| Formula | Symmetry | System | Functional | Remark | Result |
|---|---|---|---|---|---|
| ordered Hf1.5Zr0.5Pd | P4mm | - | r²SCAN+rVV10 | - | electronic DOS in a window of about ±0.2 eV centered on the Fermi energy 0.614 states/eV per atom |
| Zr5TiSn2 | I4/mmm | +4.5% shear strain between [001] and [110] | PET-OMat-S (machine-learned potential) | - | E_strained − E_unstrained 7.967 meV per atom; tangential stress 2.565 GPa |
| Pb2CdS3 | Immm | - | HSE06 | doubtful | average electron effective mass 0.21 m₀ |
| ordered Sr0.75Ca0.25Se2 | P2 | +0.8% uniaxial strain along [001] | PET-MAD-S 1.6+D3(BJ) (machine-learned potential) | - | atomic volume 28.0 Å³/atom |
| EuAgSF | P4/nmm | - | HSE06 | - | net magnetic moment μ 1.75 μB/atom |
| Sr4Te3 | R-3m | at 0.5 GPa | r²SCAN | without LO-TO splitting | ω_max(Γ) 154 1/cm |
| rocksalt lead(II) sulfide | - | -0.5% uniaxial strain along [110] | r²SCAN+SOC | - | E_strained − E_unstrained 0.146 meV per atom; uniaxial stress σ (positive in tension) -0.328 GPa |
| Ga2Al3PBi4 | R3m | on the lattice of Ga2Al3PSb4 | PET-OMat-S (machine-learned potential) | - | lowest zone-center optical phonon frequency (negative if imaginary) 20.69 1/cm |
| magnesium germanium nitride | P3m1 | -2% uniaxial strain along [0001] | PET-MAD-S 1.6 (machine-learned potential) | - | atomic volume 11.8 Å³/atom |
| Si3Ge2Sn | I-4m2 | -1.2% uniaxial strain along [001] | OFR2 | - | atomic volume 22.7 Å³/atom |
| Sr2PtGe | Amm2 | - | OFR2 | - | electronic DOS in a window of about ±0.2 eV centered on the Fermi energy 0.581 states/eV per atom; average Fermi velocity 3.587 10⁵ m/s |
| Sc2GaP | Cmcm | - | PET-OMat-S (machine-learned potential) | - | bulk modulus B 83 GPa |
| Al4NPAs2 | P-42m | +2% biaxial strain in the (001) plane, other dimensions held | HSE06 | - | mean nearest-neighbour distance 2.181 Å; min. N–1NN distance 2.035 Å; maximum first-shell bond length around nitrogen 2.035 Å |
| LaPt4Ag | P-6m2 | - | PET-MAD-S 1.6 (machine-learned potential) | - | C44 51.88 GPa; Voigt-Reuss-Hill Poisson ratio ν_VRH 0.325; speed of sound (longitudinal, polycrystalline) 4.032 km s⁻¹; isotropic aggregate V_S 2.052 km s⁻¹; θ_D from the mean sound velocity 256.7 K |
| Sr2MgNSb | P4/mmm | - | LDA | - | atomic volume 22.7 Å³/atom |
| ordered In0.25Ga0.5Al0.25As | R3m | on the lattice of InGa2AlP4 | rev-vdW-DF2 | - | calculated electronic band gap 0.72 eV |